Calculated properties

Formula, Symmetry, Method, Imaginary part of the dielectric constant due to interband transitions at 3 eV, Imaginary part of the dielectric constant due to interband transitions at 5 eV
Ca2Pt3AlGe4, P-4m2, DFT-r2SCAN, 11, 7.0